Calculations on chalcopyrite MgSnP2 with HSE06+D3 yield a magnetic moment of 0.00 μB per atom.

Calculations on TlSbO2 (space group C2/c) with rev-vdW-DF2 yield a magnetic moment of 0.00 μB per atom.

With r2SCAN, we obtain for KCu9Si4 (space group No. 140) a magnetic moment of 0.00 μB per atom.

Calculations on Zn16PbSi16Sb31 (space group No. 5) with HSEsol yield a magnetic moment of 0.00 μB per atom.

With r2SCAN, we obtain for TiTa2B2 (space group No. 127) a magnetic moment of 0.00 μB per atom.

Calculations on Sc32GeSb31 (space group No. 229) with r2SCAN yield a magnetic moment of 0.00 μB per atom.

With r2SCANh, we obtain for Zn32O16TeSe15 (space group No. 82) a magnetic moment of 0.00 μB per atom.

Calculations on Sc6CoCu5 (space group No. 71) with r2SCAN+rVV10 yield a magnetic moment of 0.00 μB per atom.

With r2SCAN, we obtain for TiNb4C4 (space group No. 12) a magnetic moment of 0.00 μB per atom.

Calculations on YNi2Si (space group No. 62) with PBEsol yield a magnetic moment of 0.00 μB per atom.

With r2SCAN, we obtain for Ge2SiO6 (space group No. 15) a magnetic moment of 0.00 μB per atom.

Calculations on Hf3C2As (space group No. 194) with r2SCAN yield a magnetic moment of 0.00 μB per atom.